With HSE06 hybrid DFT, we obtain for C$_{6}$GeSi$_{3}$Sn$_{2}$ in P$\bar{6}$2m (remark: doubtful: it includes the strain energy of another functional's geometry) an energy relative to the composition-weighted average of GeSiC$_{2}$ and SnSiC$_{2}$ in their P$\bar{6}$m2 forms of -27.26 meV atom⁻¹.